First-principles data

Task: estimate the r2SCAN+rVV10 result for the ligand transfer F* + GeCl4 → Cl* + GeFCl3, which hands Cl to a top Si atom (originally bonded to 3 O and 1 F) on amorphous SiO2 with 4.1 F/nm² (lateral cell area of 1.45 nm²) (remark: one patch of a glass that a learned potential made; the surface is metastable, as it has a lower form).
Answer: Cl-Si distance at the transition state (a bond that the reaction forms) 2.18 Å, Ge-F distance at the transition state (a bond that the reaction forms) 1.95 Å, Ge-Cl distance at the transition state (a bond that the reaction breaks) 2.43 Å, F-Si distance at the transition state (a bond that the reaction breaks) 1.95 Å and lower bound on the transition state's imaginary frequency 83 cm-1